Calculated properties

* amorphous InGaZnO4, In atom (bonded to 5 O at 2.06 to 2.26 Å), defect-free, quenched sample 1: r2SCAN with semicore states (remark: such values missed their lab check, which had only other elements; a learned potential made the glass) ¹¹⁵In C_Q 334 MHz